wurtzite AlN (P63mc) by HSE06 (partly with r2SCAN force constants) + 3- and 4-phonon and isotope scattering (remark: not checked against measurements) → mean phonon scattering rate at 300 K (2 THz) 3.3 ns⁻¹, mean phonon scattering rate at 300 K (3 THz) 7.3 ns⁻¹, mean phonon scattering rate at 300 K (4 THz) 14 ns⁻¹, mean phonon scattering rate at 300 K (6 THz) 32 ns⁻¹, mean phonon scattering rate at 300 K (8 THz) 66 ns⁻¹, mean phonon scattering rate at 300 K (12 THz) 150 ns⁻¹